| Crystal | System | Functional | Remark | d(Mo–C) at the transition state for the bond being cleaved [Å] | Magnitude of the imaginary frequency at the transition state in the rigid-slab approximation [cm⁻¹] | q$_{Bader}$(ads) at the TS [e] | Zero-point vibrational energy correction to the forward reaction barrier [eV] |
|---|---|---|---|---|---|---|---|
| reaction Mo(cyclo[CCHCHCHCHCH])* → Mo* + cyclo[CCHCHCHCHCH]* on Mo(321) precovered with 7.2 C per nm² | A = 1.11 nm² | rev-vdW-DF2 | the barrier may be far too high, as the path may not begin at the reactant's lowest pose; the surface itself rearranges | 2.52 | 37 | 0.18 | 0.06 |